At the r2SCAN level, Mg2NbPt9 [P4/mmm, tetragonal] shows a free-carrier plasma energy without interband screening of 4.11 eV, a minimum Drude plasma frequency over polarization directions of 3.58 eV, a solar absorptance of an opaque sample of 37 %, a T_vis of a 10 nm film of 11 %, a width of the photon-energy range with hyperbolic dispersion of 0.00 eV and an average interband ε₂ between 800 and 2500 nm of 37.

According to r2SCAN, WPd5Cu4 [P4/mmm] has a free-carrier plasma energy without interband screening of 5.33 eV, a minimum Drude plasma frequency over polarization directions of 4.29 eV, a quasi-static Q_LSPR (−ε1/ε2) at 633 nm of 0.32, a solar absorptance of an opaque sample of 33 %, a T_vis of a 10 nm film of 22 % and a width of the photon-energy range with hyperbolic dispersion of 0.00 eV.